Al3Y [No. 194], native yttrium interstitial (Y_i) by PBEsol (remark: the same calculation in r2SCAN missed its lab check on diffusion in compounds; a lower path may exist) => migration barrier along the c axis relative to the lowest metastable state on the path 1.15 eV